Computed values

At the DFT (PBE) level, a NiAs-type CrTe(10-10) slab (P63/mmc, No. 194) (10.7-Å-thick slab) shows a mean nearest-neighbor separation of 2.834 Å, a slab thickness between the outermost nuclei of 9.572 Å and a separation of the closest pair of atoms of 2.829 Å.